Computed values

Compound; Symmetry; Functional; Result
Bi₂TeS₂; R3̄m, no. 166; HSE; calculated energy band gap 1.73 eV
InAg₂BSe₄; I4̄, no. 82; r²SCAN+rVV10; "density 5.90 g/cm^3; E_hull (compound itself excluded from the hull) 29 meV atom⁻¹; cohesive energy (E_coh) 3.57 eV per atom"